Computed values

Ti2Si [I4/mcm] by PBEsol -> calculated band gap 0.00 eV
vanadium ruthenium telluride (VRu3Te6) [R-3, #148] by HSE06 -> calculated band gap 0.00 eV